DFT results

With RPBE//rev-vdW-DF2, we obtain for HCOOH* dissociation to HCOO* + H* on (CH3)3CN/Mo(110) with 1.7 (CH3)3CN species/nm² (in-plane cell area 1.75 nm²) (remark: the clean surface's cell may differ in width; further bonds break past the saddle) an energy of the transition state less that on the clean surface, both relative to the gas of -0.09 eV.
With optB88-vdW//rev-vdW-DF2, we obtain for the reaction Ir(C2H4)2(Cp)* → Ir(cyclo[CCHCHCHCH])(C2H4)2* + H* on Ir(211) precovered with 7.7 NH per nm² (1.82 nm² cell) (remark: the same calculation in rev-vdW-DF2 missed its lab check on clean surfaces' barriers; it binds differently on the clean surface) an energy of the transition state less that on the clean surface, both relative to the gas of 3.05 eV.
Calculations on the conversion of adsorbed HCHO to adsorbed CH2 plus adsorbed oxygen on Ru(0001) covered beforehand by 1.3 DMBD per nm² (1.59 nm² cell, dmbd: 2,3-dimethylbutadiene) with RPBE//rev-vdW-DF2 (remark: the clean surface's cell may differ in width) yield an energy of the transition state less that on the clean surface, both relative to the gas of 0.05 eV.
Calculations on the elementary step N2H4* → NH2NH* + H* on Rh(111) precovered with 1.9 cyclopentadienyl groups per nm² (in-plane cell area 1.57 nm²) with rev-vdW-DF2 (remark: this method missed its lab check on clean surfaces' barriers; the clean surface's cell may differ in width) yield an energy of the transition state less that on the clean surface, both relative to the gas of 0.33 eV.
Calculations on Ni(CO)4(ads) → Ni(CO)3(ads) + CO(ads) on the Si-terminated (111) surface of NiSi2 at a CH3 precoverage of 5.2 nm⁻² (in-plane cell area 1.15 nm²) with RPBE//rev-vdW-DF2 (remark: it binds differently on the clean surface) yield an energy of the transition state less that on the clean surface, both relative to the gas of 0.70 eV.
Calculations on the reaction WF6* → WF5* + F* on Si-terminated tetragonal WSi2(112) precovered with 4.8 CH3 per nm² (1.24 nm² cell) with optB88-vdW//rev-vdW-DF2 (remark: the same calculation in rev-vdW-DF2 missed its lab check on clean surfaces' barriers; the layer rearranges into a higher form than its reference, and a lower one may exist; DFT didn't follow the whole path; it binds differently on the clean surface; the clean surface's value is doubtful) yield an energy of the transition state less that on the clean surface, both relative to the gas of 1.96 eV.